Formula	Space group	Theory	Result
TaAu3	I4/mmm	r2SCAN+rVV10	cell volume per atom 17.0 Å3/atom
monoclinic Ca₂Hf₃O₈	C2/m	PBE0	calculated minimum vertical gap between the valence and conduction bands 6.74 eV; calculated band gap in the presence of spin-orbit coupling 6.60 eV; density ρ 6.71 g/cm³; energy above the lowest-energy combination of other phases 46 meV per atom
hexagonal AlGa₂P₃	P6₃mc	r2SCAN	bulk modulus 88 GPa
tetragonal ClCrFO₂V	I4/m	r2SCAN+U	shear modulus μ 34 GPa; elastic modulus 85 GPa
Li2MgTiO4	Pc	r2SCAN	bulk modulus 79 GPa
orthorhombic CdHg₂STe₂	Cmc2₁	r2SCAN+rVV10	shear modulus μ 14 GPa; elastic modulus 37 GPa
trigonal LaO₆TaZr	P312	PBE0	ε∞ 3.89; lowest zone-center optical phonon frequency 79 1/cm; maximum phonon frequency ω_max at Γ (with NAC) 752 1/cm
hexagonal KS₃W₃	P6₃/m	r2SCAN, for the best-conducting or the mean polarisation	photon energy for an interband contribution of 1 to the imaginary permittivity (light polarized along the best-conducting direction or polarization-averaged) 2.35 eV; Epl of the lowest plasmon mode (best-conducting or average polarization) 0.96 eV